hybrid DFT (HSE06) gives Ir on the Hf site (IrHf) in monoclinic hafnia (space group P2_1/c) (charge -2, spin 1/2, about C1 symmetry, nucleus: O with 1 Ir at 1.99 Å and 3 Hf at 2.11 to 2.25 Å, 1.99 Å from the atom with the most spin) (remark: this charge is never the stable one) an isotropic ¹⁷O hyperfine coupling a of -6.77 MHz, an axial ¹⁷O hyperfine coupling b (A∥ = a + 2b) of -9.52 MHz, a quadrupole coupling eQVzz/h of ¹⁷O of -2.48 MHz, a field-gradient asymmetry η of 0.65, a net spin on the atom (in its Voronoi cell) of 0.062 electrons and a net s spin on the atom (in its PAW sphere) of 0.001 electrons.
r2SCAN+rVV10 predicts that the band of the torsion of OH bonded to Hf (one mode per cell) at the reacting site before the step Hf-O-H* + GaMe3 → Hf-O-GaMe2* + CH4 (earlier: HfCl4 binds at O-H and loses Cl as HCl, then H2O replaces the grafted group's Cl with OH, releasing HCl (three times)) on α-cristobalite SiO2(101) with 4.9 single silanols per nm² (1.6 nm² cell) (remark: less sure, as it couples to atoms that were held) has a share of the named motion in the band of 76 %.